Calculated properties

HSE06 predicts that Ta₅Cu (No. 65) has a bulk elastic modulus of 198 GPa.
evGW0@r2SCAN gives MgBe2ZnS4 (P-42m) a calculated min. direct gap of 4.920 eV.
SCAN predicts that Zr₂SiGeTeSe (No. 25) has a calculated electronic band gap of 0.00 eV.
BLYP predicts that BaPtCd3 (I4mm) (remark: without LO-TO splitting) has a highest phonon wavenumber at q = 0 (without LO–TO splitting) of 127 cm^-1.